DFT results

- zirconium nitride [Fm-3m, cubic], vacancy-mediated Ca diffusion, substituting for Zr, as a complex with a vacant Zr site: optB86b-vdW on r2SCAN geometries (remark: the same calculation in r2SCAN missed its lab check) Q at fixed vacancy concentration 4.49 eV
- gaseous Pd(NH2)(hfac), name: amido(hexafluoroacetylacetonato)palladium: ωB97M-V//ωB97X-D3(BJ) (remark: not checked against measurements; spin-contaminated) VDE of the anion 3.06 eV